Calculated properties

Formula	System	Method	Remark	Result
amorphous oxide of Ga and Zn in the atomic ratio 1:1	Ga atom (bonded to 4 O; 3.73 Å from the defect) at an O vacancy (charge 0; the missing O was bonded to 2 Ga and 1 Zn; nearest metals Ga at 1.5 Å, Ga at 1.7 Å, Ga at 3.5 Å, Ga at 3.6 Å and Zn at 3.6 Å)	r²SCAN	such values missed their lab check; a learned potential made the glass; includes a lasting rearrangement of the glass	⁷¹Ga C_Q 13.9 MHz; η (EFG) 0.35
amorphous oxide of In and Ga in the atomic ratio 1:5	Ga atom (with a share of the trapped electrons; neighbours O at 1.86, 1.93 and 1.98 Å; nearest metal Ga at 2.44 Å; 1.39 Å from the defect) at an O vacancy with one H 3.0 Å away (charge -1; as H on metal; the missing O was bonded to 3 Ga; the metals nearest to the vacant site are Ga at 1.4 Å, Ga at 1.7 Å, Ga at 2.2 Å, Ga at 3.5 Å and Ga at 3.5 Å)	HSE06 on r2SCAN geometries	such values missed their lab check; a learned potential made the glass; metals trap two of the electrons, and in HSE06 such forms are almost never as stable as charge +1; includes a lasting rearrangement of the glass; the sign means little, as η is near 1	⁷¹Ga C_Q -21.5 MHz; η (EFG) 0.90
amorphous Ga-Zn oxide (Ga:Zn = 1:2)	Ga atom (neighbours O at 1.84, 1.86 and 1.87 Å; H at 1.66 Å; nearest metal Zn at 2.71 Å; 1.66 Å from the defect) at an O vacancy holding one H (charge +1; as H on metal; the missing O was bonded to 1 Ga and 2 Zn; nearest metals Ga at 1.7 Å, Zn at 1.9 Å, Zn at 3.3 Å, Zn at 3.3 Å and Ga at 3.3 Å)	HSE06 on r2SCAN geometries	such values missed their lab check; a learned potential made the glass	⁷¹Ga C_Q -17.2 MHz; η (EFG) 0.82
amorphous oxide of Ga and Zn in the atomic ratio 1:5	Ga atom (bonded to 4 O; 3.56 Å from the defect) at interstitial H (charge -1; as H on metal; nearest metals Zn at 1.6 Å, Zn at 1.7 Å, Ga at 3.3 Å, Zn at 3.4 Å and Zn at 3.5 Å)	HSE06 on r2SCAN geometries	such values missed their lab check; a learned potential made the glass; usually not the lowest form at this charge; includes a lasting rearrangement of the glass	⁷¹Ga C_Q 33.1 MHz
amorphous 1:4:1 indium-gallium-zinc oxide	Ga atom (bonded to 5 O at 1.83 to 2.18 Å), defect-free, quenched sample 5	LAK on r2SCAN geometries	such values missed their lab check; a learned potential made the glass	⁷¹Ga C_Q 20.5 MHz
amorphous In-Ga-Zn oxide (In:Ga:Zn = 3:2:1)	Ga atom (bonded to 4 O; 2.92 Å from the defect) at an O vacancy holding one H (charge -1; as H on metal; the missing O was bonded to 1 In, 2 Ga and 1 Zn; nearest metals Ga at 1.8 Å, In at 1.9 Å, Ga at 2.3 Å, Zn at 2.3 Å and Ga at 3.5 Å)	HSE06 on r2SCAN geometries	such values missed their lab check; a learned potential made the glass; metals trap two of the electrons, and in HSE06 such forms are almost never as stable as charge +1; the sign means little, as η is near 1	⁷¹Ga C_Q 6.4 MHz
amorphous In-Ga oxide (In:Ga = 1:2)	Ga atom (bonded to 4 O; 2.84 Å from the defect) at interstitial H (charge +1; as a hydroxyl; nearest metals Ga at 2.4 Å, In at 2.8 Å, Ga at 2.8 Å, In at 3.0 Å and Ga at 3.1 Å)	LAK on r2SCAN geometries	such values missed their lab check; a learned potential made the glass	⁷¹Ga C_Q 19.0 MHz
amorphous oxide of Ga and Zn in the atomic ratio 2:1	Ga atom (bonded to 4 O; 3.88 Å from the defect) at interstitial H (charge -1; as H on metal; nearest metals Ga at 1.6 Å, Zn at 1.9 Å, Ga at 3.0 Å, Ga at 3.3 Å and Ga at 3.6 Å)	LAK on r2SCAN geometries	such values missed their lab check; a learned potential made the glass; usually not the lowest form at this charge; includes a lasting rearrangement of the glass	⁷¹Ga C_Q 17.0 MHz
amorphous 2:1:2 indium-gallium-zinc oxide	Ga atom (bonded to 4 O; 2.86 Å from the defect) at interstitial H (charge -1; as H on metal; nearest metals In at 1.8 Å, In at 2.2 Å, Ga at 2.7 Å, Zn at 2.8 Å and Ga at 2.9 Å)	LAK on r2SCAN geometries	such values missed their lab check; a learned potential made the glass; usually not the lowest form at this charge	⁷¹Ga C_Q 15.7 MHz
amorphous 5:1:6 indium-gallium-zinc oxide	Ga atom (bonded to 4 O; 3.61 Å from the defect) at an O vacancy (charge 0; the missing O was bonded to 3 In; nearest metals In at 1.5 Å, In at 2.2 Å, In at 2.6 Å, In at 3.5 Å and Zn at 3.5 Å)	LAK on r2SCAN geometries	such values missed their lab check; a learned potential made the glass; includes a lasting rearrangement of the glass	⁷¹Ga C_Q 26.4 MHz
amorphous Ga2O3	Ga atom (bonded to 4 O at 1.81 to 1.92 Å), defect-free, quenched sample 5	LAK on r2SCAN geometries	such values missed their lab check; a learned potential made the glass; the sign means little, as η is near 1	⁷¹Ga C_Q 21.2 MHz
amorphous 1:1:4 indium-gallium-zinc oxide	Ga atom (bonded to 4 O; 3.76 Å from the defect) at an O vacancy holding one H (charge -1; as H on metal; the missing O was bonded to 1 Ga and 2 Zn; nearest metals Zn at 1.4 Å, Ga at 1.8 Å, Zn at 2.0 Å, Zn at 3.4 Å and In at 3.6 Å)	r²SCAN	such values missed their lab check; a learned potential made the glass; it may ionize in a larger cell; metals trap two of the electrons, and in HSE06 such forms are almost never as stable as charge +1	⁷¹Ga C_Q 12.6 MHz; η (EFG) 0.67